Calculated properties

When Ca3Nb4O12F2 (R-3m) is calculated with r2SCAN, the electron band mass is 0.85 m_e.
When tetragonal LaFeSiN (P4/nmm, no. 129) is calculated with r2SCAN, the magnetic moment is 0.48 μB/atom.
When monoclinic RaCo$_{2}$(PO$_{4}$)$_{2}$·H$_{2}$O (C2, no. 5) is calculated with r2SCAN+U, the electron DOS effective mass is 29 m_e, the conduction band effective density of states N$_{c}$ at 300 K is 3.9e+21 per cm³, the energy of the next same-spin conduction band above the lowest conduction band is 0.03 eV, the valence-band hole effective mass is 20 m_e, the hole density-of-states effective mass is 13 m_e and the effective density of states for holes at T = 300 K is 1.2e+21 per cm³.
When monoclinic Ba$_{4}$SnTeBr$_{2}$ (P2/m, no. 10) is calculated with r2SCAN+rVV10, the E$_{form}$ is -1.73 eV atom⁻¹.
When hexagonal TiSnS$_{2}$ (titanium tin sulfide) (P6$_{3}$/mmc, no. 194) is calculated with r2SCAN, the sulfur 3p band centre (filled states only, Fermi level at zero) is -3.65 eV.
When Na3InU3Se8 (R-3m) is calculated with r2SCAN+rVV10, the magnetic moment is 0.53 μB/atom.
When ScZr5C6 (C2/m) is calculated with r2SCAN, the imaginary part of the interband dielectric function at 0.5 eV is 27, the imaginary part of the interband dielectric function at 0.75 eV is 29, the imaginary part of the interband dielectric function at 1 eV is 27, the imaginary part of the interband dielectric function at 1.25 eV is 24, the imaginary part of the interband dielectric function at 1.5 eV is 17 and the imaginary part of the interband dielectric function at 2 eV is 13.
We ran r2SCAN on the 121Sb Mössbauer spectrum of hexagonal Sc$_{4}$C$_{2}$SbS (P$\bar{6}$m2, no. 187) and found that its δ$_{IS}$ (Sb, rel. to InSb) is -0.64 mm/s, its e²qQ for Sb is 15.42 mm/s, its EFG V$_{zz}$ (Sb) is -35.2 ×10²¹ V/m² and its η$_{Q}$(Sb) is 0.00.
When monoclinic Tl$_{2}$DyHoSe$_{4}$ (thallium dysprosium holmium selenide) (P2/m, no. 10) is calculated with r2SCAN+rVV10, the Ho–Se nearest-neighbor distance is 2.85 angstrom, the Dy–Se nearest-neighbor distance is 2.86 angstrom and the Tl–Se nearest-neighbor distance is 3.28 angstrom.
We ran r2SCAN+rVV10 on orthorhombic Cs$_{2}$MgInSb$_{2}$ (cesium magnesium indium antimonide) (Ibam, no. 72) and found that its In 5s projected DOS at the Fermi level (states/eV per In atom) is 0.27, its In 5p projected DOS at the Fermi level (states/eV per In atom) is 0.042, its Sb 5s projected DOS at the Fermi level (states/eV per Sb atom) is 0.006 and its Sb 5p projected DOS at the Fermi level (states/eV per Sb atom) is 0.16.
We ran r2SCAN on hexagonal YbSi$_{2}$ (ytterbium silicide) (P6/mmm, no. 191) and found that its EFG V$_{zz}$ (Si) is -1.94 ×10²¹ V/m² and its η$_{Q}$(Si) is 0.00.
When cubic Cu$_{3}$MgTe$_{4}$ (copper magnesium telluride) (P$\bar{4}$3m, no. 215) is calculated with r2SCAN, the Re(ε) at 633 nm is -2.4 and the Im(ε) at 633 nm is 1.5.